Task: estimate the ωB97M-V//ωB97X-D3(BJ) result for the gas-phase dissociation GaHI⁺ → GaI⁺ + H (remark: not checked against measurements).
Answer: fragmentation energy at 0 K 2.92 eV

Q: What does rev-vdW-DF2//PBE0-D3(BJ) give for the gas-phase reaction NiCp(NO) → NiCp + NO (remark: not checked against measurements)?
A: The Δ_rH(298 K) is 402.5 kJ/mol.

Q: What does transition-state theory on HSE06-D3(BJ)//r²SCAN+rVV10 give for the reaction N-H* + butanal → N-(butanal·H)* on AlN(0001) with 75% of the surface Al atoms bearing NH2 and 25% bearing NH3 (1.00 nm² cell, gas at 10 Pa) (remark: r2SCAN+rVV10 missed its lab check on sticking probabilities; a lower, reacted state exists; the polar slab has an unscreened field; the product can fall back, so it assumes a further step that takes 1 s)?
A: The common logarithm of the net per-site reaction rate in s⁻¹ at 150 °C, competition from other reactions ignored is -15.8, the common logarithm of the net per-site reaction rate in s⁻¹ at 250 °C, competition from other reactions ignored is -15.7, the common logarithm of the net per-site reaction rate in s⁻¹ at 350 °C, competition from other reactions ignored is -15.6 and the common logarithm of the net per-site reaction rate in s⁻¹ at 450 °C, competition from other reactions ignored is -15.5.

Q: What does RPBE ΔSCF on r²SCAN+rVV10 geometries give for a C atom (in C4F6; bonded to F and 2 C; one of 2 alike) of reacted octafluorocyclobutane (split into C4F6 (on Ti) and 2 × F (on Ti)) on bare TiN(100) surface (coverage 0.86 per nm²) (remark: its lab check passed, but had no case like this; other products may be lower; a charge-transfer final state, so the main line may lie higher)?
A: The C 1s binding energy (referenced to the Fermi level, calibrated to one measured line) is 287.67 eV.

Q: What does LAK on r²SCAN geometries give for a Ga atom (bonded to 4 O; 3.18 Å from the defect) at interstitial H (charge -1; as H on metal; nearest metals Ga at 1.6 Å, Zn at 1.8 Å, Ga at 2.9 Å, Ga at 3.2 Å and Zn at 3.2 Å) in amorphous ternary oxide containing gallium and zinc in a mole ratio of 2 to 1 (remark: such values missed their lab check; a learned potential made the glass; usually not the lowest form at this charge; includes a lasting rearrangement of the glass)?
A: The ⁷¹Ga C_Q is 15.6 MHz.

Q: What does collision-limit rate theory on ωB97M-V//ωB97X-D3(BJ) give for the gas-phase ligand exchange Al(CH3CH(CH3)O)(CH3)2 + Zn(C2H5)2 → Al(CH3CH(CH3)O)(C2H5)(CH3) + Zn(C2H5)(CH3) (remark: not checked against measurements; no saddle was found, and the real rate may be far lower)?
A: The upper bound on log10(k_∞/cm³ molecule⁻¹ s⁻¹) at 100 °C is -9.7, the upper bound on log10(k_∞/cm³ molecule⁻¹ s⁻¹) at 200 °C is -9.7, the upper bound on log10(k_∞/cm³ molecule⁻¹ s⁻¹) at 300 °C is -9.7 and the upper bound on log10(k_∞/cm³ molecule⁻¹ s⁻¹) at 400 °C is -9.7.

Q: What does DD-PBE0 give for interstitial O in amorphous In-Ga-O with an In/Ga atomic ratio of 1/5 (at a site where it rests at charge 0 as a peroxide ion, with O bonded to Ga at 1.85 Å, Ga at 2.34 Å, and O bonded to Ga at 1.96 Å, In at 2.18 Å) (remark: a learned potential made the glass; not checked against measurements, and a related check on crystals missed; a single hole may be bound too weakly; one site in one model; includes a lasting rearrangement of the glass)?
A: The charge-state transition level (0/1-) under the CBM is 1.69 eV, the charge-state transition level (1-/2-) under the CBM is 2.33 eV, the charge-state transition level (0/1-) referenced to the VBM is 2.76 eV and the charge-state transition level (1-/2-) referenced to the VBM is 2.12 eV.

Q: What does ωB97M-V//ωB97X-D3(BJ) give for gaseous RuOI (name: iodooxoruthenium) (remark: the doublet is spin-contaminated, so the true gap may differ much; a ground state's spin is unsure)?
A: The electronic spin-state splitting E_doublet − E_quartet is 0.05 eV.